First-principles data

Si0.9B0.1O0.653N0.865 glass; r2SCAN+rVV10 (remark: a learned potential made the glass); harmonic vibrational heat capacity per unit mass at 500 K: 0.980 kJ/(kg K); harmonic vibrational heat capacity per unit mass at 600 K: 1.05 kJ/(kg K)